Calculated properties

- GaAs (gallium(III) arsenide), tellurium-silicon pair ($\mathrm{Te_{As}}$–$\mathrm{Si_{As}}$), charge 0, atom: Te with 4 Ga at 2.66 to 2.71 Å, part of the defect: PBEsol ΔSCF on r²SCAN geometries (remark: such values missed their lab check, which had only other elements; one k-point can split like atoms by about 0.3 eV) Te 3d core-level shift with respect to Te_As in the +1 charge state -0.26 eV